Q: What does LAK give for Fe3 Mn1 Ni4 (space group P2/m)?
A: The density of states N(E) averaged over approximately E_F ± 0.2 eV is 0.516 states/eV per atom, the spin polarization ratio near the Fermi energy is -51.17 % and the max. atomic spin moment m_s is 3.489 μB.

Q: What does PBE+U give for Ba2Mn3Pd7O14 (space group C2/m)?
A: The heat of formation is -1.47 eV per atom.

Task: estimate the DFT-PBE result for Ba1 Cu1 O3 Sr1 (space group Imm2) (-1% biaxial strain in the (001) plane).
Answer: a-axis lattice constant 3.677 Å, lattice parameter b 4.056 Å, c-axis length 13.05 Å, density ρ 5.742 g/cc, mean nearest-neighbour (NN) spacing 2.189 Å and minimum first-shell distance around O 1.941 Å

Task: estimate the PET-MAD-S 1.6 (machine-learned potential) result for BaHfSb2S2 (space group P4mm).
Answer: heat of formation -1.19 eV per atom

Task: estimate the PET-MAD-S 1.6 (machine-learned potential) result for As3 In3 P1 Tl1 (space group Amm2).
Answer: bulk modulus 56 GPa

Task: estimate the DFT-PBEsol result for Ag1 Co5 Ni4 (space group P3m1).
Answer: heat of formation 0.12 eV per atom

Q: What does revPBE give for Ge5SiN8 (space group R-3m)?
A: The harmonic mean of the directional hole effective masses is 0.781 m_0.

Q: What does rev-vdW-DF2 give for Au2 Cl3 Cs1 (space group Cmcm) (remark: doubtful: it relaxed to a cell whose proportions differ from the given one's by over 8%)?
A: The heat of formation is -0.78 eV per atom.

Q: What does DFT-PBEsol give for Hf3 Ni2 Si3 (space group Cmcm) (-3% biaxial strain in the (001) plane)?
A: The calculated band-gap energy is 0.00 eV.

Q: What does rev-vdW-DF2 give for Ge1 Sn1 Te4 (space group P-3m1)?
A: The mean atomic volume is 29.6 Å3/atom.

Task: estimate the rev-vdW-DF2 result for Mo1 Te8 W3 (space group Imm2) (-1.5% uniaxial strain along [001]).
Answer: mean atomic volume 25.2 Å3/atom

Task: estimate the HSE06@PBE result for antifluorite Na2O (+0.8% biaxial strain in the (110) plane).
Answer: calculated band-gap energy 3.45 eV